LiNa3S4 in P-6m2, no. 187 was studied in GGA-PBEsol, where its hole mass (harmonic mean over directions) equals 0.791 m_e.